DFT results

When a vertical W₀.₅Mo₀.₅Se₂/SnS₂ heterostructure of monolayers is calculated with r2SCAN+rVV10 with HSE06 band edges (remark: this method failed a lab check: barrier for holes), the hole barrier from the lower sheet into the upper is -1.91 eV.